When a substitutional technetium dopant (TcC) in cubic C (carbon) (Fd-3m) (charge 0, spin 1/2, about D2d symmetry, nucleus: Tc with 12 C at 1.83 to 2.59 Å, part of the defect and with the most spin) is calculated with hybrid DFT (HSE06) (remark: transition-metal guests' couplings missed their lab check; the orbital term is left out, and may be large), the principal value of A(⁹⁹Tc) smallest in magnitude is 34.7 MHz, the ⁹⁹Tc hyperfine A-tensor eigenvalue with the middle absolute value is -313 MHz, the ⁹⁹Tc hyperfine A-tensor eigenvalue with the largest absolute value is -313 MHz and the core spin-polarization term in the contact hyperfine coupling of technetium-99 is -66.0 MHz.